DFT results

Q: What does TASK on r2SCAN+rVV10 geometries give for a shorted capacitor of polar (Pca21) Hf0.5Zr0.5O2 (001) on Ti-ended TiN(111) and under Ta-ended TaN(111) (8 cation planes thick, ordered alloy, rock-salt TiN and rock-salt TaN strained to fit the film, abrupt single-domain model, polarization counted from cubic fluorite, at the bottom electrode) (remark: the same calculation in r2SCAN+rVV10 missed its lab check; an electrode reconstructed; includes any change in the interface's bonding)?
A: The Δφ$_{Bn}$ on switching P from pointing toward the electrode to pointing away from it is 0.81 eV.

Task: estimate the RPBE on r2SCAN+rVV10 geometries result for a shorted capacitor of tetragonal (P4mm) PbZr0.5Ti0.5O3 (001) between Cr(001) electrodes (17 cation planes thick, ending in (Zr,Ti)O2, ordered alloy, bcc Cr strained to fit the film, abrupt single-domain model) (remark: the same calculation in r2SCAN+rVV10 missed its lab check; carriers spilled into the film in r2SCAN+rVV10, so barriers and fields reflect a pinned band edge, not the interface; includes any change in the interface's bonding).
Answer: Δφ$_{Bn}$ on switching P from pointing toward the electrode to pointing away from it 0.62 eV